Simulation summary

## Ge$_2$SeS in P2$_1$/m
HSE06+D3 results
atomic volume: 22 A^3/atom

## Rb$_2$CoS$_3$ in C2/m
r²SCAN results
theoretical direct band gap: 0.55 eV

## cubic perovskite BaMoO3 in Pm-3m
GGA-PBE results
site magnetic moment (max.): 0.19 μB
magnetic polarization J: 0.00 T
magnitude of the spin polarization at the Fermi level: 0.0 %
lowest energy among non-FM spin configurations, referenced to FM: -1 meV per magnetic atom

## BeB$_2$CN$_4$ in I$\bar{4}$
HSE results
theoretical direct band gap: 5.28 eV